DFT results

Q: What does r²SCAN give for the (100) surface of BaFeSi3 (I4mm) (12.7 Å film) (remark: doubtful)?
A: The work function is 3.12 eV.

Task: estimate the HSE result for the (11-20) surface of Ta2NbWC3 (R3m) (6.2 Å film).
Answer: work function 3.92 eV

Task: estimate the r2SCAN+rVV10 result for a PtNi$_3$Si$_4$(010) slab (P2$_1$/m) (d$_{slab}$ = 8.5 Å).
Answer: work function 4.85 eV

Q: What does HSE give for a Co$_2$ZnAl$_3$(101) slab (P4/mmm) (d$_{slab}$ = 5.5 Å) (remark: doubtful)?
A: The work function is 4.07 eV.

Q: What does GGA-PBEsol give for a film, in (100) orientation, of Sc$_3$PdO (thickness t ≈ 9 Å (ordered-cell indices), Lu substitution at the outermost Sc sites)?
A: The work function is 2.74 eV.

Q: What does r²SCAN give for an AgCuZn$_2$(11$\bar{2}$0) slab (R$\bar{3}$m) (d$_{slab}$ = 8.2 Å)?
A: The work function is 4.03 eV.

Task: estimate the GGA-PBEsol result for a Ti$_2$VSn(110) slab (P4/mmm) (d$_{slab}$ = 11.7 Å).
Answer: work function 4.53 eV

Task: estimate the MVS result for a SrMgLaIn(110) slab (P4mm) (d$_{slab}$ = 13.9 Å).
Answer: work function 3.30 eV